PET-OMat-S (machine-learned potential) predicts that As2CaFeO6 (space group R3, No. 146) has a Voigt–Reuss–Hill shear modulus of 6.60 GPa, an E_VRH of 18.29 GPa, an elastic modulus C11 of 62.64 GPa, an elastic modulus C12 of 40.81 GPa, an elastic modulus C13 of 4.70 GPa and an elastic modulus C33 of 38.24 GPa. rVV10 predicts that H2O2U (space group R-3m, No. 166) has a formation energy from the elements of -1.59 eV per atom.